| formula | space group | system | theory | result |
|---|---|---|---|---|
| monoclinic LiMgCd2ZnInS6 | P2/m | - | HSE06 | calculated least direct gap 2.65 eV; calculated band gap with spin-orbit coupling 2.63 eV |
| tetragonal ThPa3C4 | P4/mmm | (001)-oriented surface | r²SCAN+rVV10 | surface energy 1.22 J/m2 |
| BaAg7FeV7F48 | C2/m | - | r²SCANh | formation energy -2.62 eV/atom |
| tetragonal TiNiPt2 | P4/mmm | neutral missing Ni atom (V_Ni) | r2SCAN | change of the net moment by a vacancy 0.00 μB |
| tetragonal HoVO4 | I41/a | - | HSE06 | formation energy -3.11 eV/atom |
| rhombohedral Ta2Ni4Ir3Al6 | R3m | - | r2SCAN | net magnetic moment 0.00 μB/atom |
| monoclinic Sn5O6 | P21/c | - | DD-RSH-CAM with spin-orbit coupling | calculated excess of the least direct gap over the band gap by DD-RSH-CAM 0.13 eV |
| GdSc15O24 | R-3 | - | HSE06 | calculated band gap 5.56 eV |
| orthorhombic BeGa2SnAs4 | Pmn21 | - | HSE06 | calculated band gap 1.27 eV |
| ilmenite CdTiO3 | - | - | r²SCAN+U+rVV10 | net magnetic moment 0.00 μB/atom |
| tetragonal Li2YAu4 | I4/mmm | - | r2SCAN | density 11.59 g/cm³; energy above competing phases 5 meV/atom; cohesive energy 3.69 eV/atom; states at Fermi level 0.43 per eV per atom |
| W3Al5B | Cmcm | - | r2SCAN | formation energy -0.11 eV/atom |
| tetragonal CaTi4Sn3O12 | P4mm | - | r2SCAN | shear modulus 44 GPa; Young's modulus 110 GPa |
| Pb3Mg2Nb4O18 | P21 | - | r2SCAN | net magnetic moment 0.00 μB/atom |
| rhombohedral LiBiSe2 | R-3m | - | G0W0@r²SCAN (with r²SCAN's spin-orbit coupling added) | calculated least direct gap by G0W0 with spin-orbit coupling 0.99 eV; calculated excess of the least direct gap over the band gap by G0W0 with spin-orbit coupling 0.00 eV |
| RbScF4 | Cmcm | - | HSE06 | calculated least direct gap 8.69 eV |